Calculated properties

Crystal & Symmetry & Case & Theory & Net spin moment of the cell [μB] & Largest spin moment on one atom [μB] \\
\hline
TlCrOsO$_{6}$ & P312, no. 149 & point defect Cr$_\text{i}^{0}$, 27-atom supercell & optPBE-vdW & 8.916 & 2.602 \\
Li$_{5}$NBr$_{2}$ & Immm, no. 71 & point defect N$_\text{Br}^{0}$, 40-atom supercell & r2SCAN & 2 & 0.728 \\
Y$_{3}$BiO$_{6}$ & R$\bar{3}$, no. 148 & point defect Ge$_\text{Bi}$ (site 2 of 2), substituted fraction x = 1/4 & PBEsol & 1 & 0.247 \\
Cs$_{4}$SSe & R$\bar{3}$m, no. 166 & point defect P$_\text{S}$, substituted fraction x = 1/4 & r²SCAN+D3(BJ) & 1 & 0.762 \\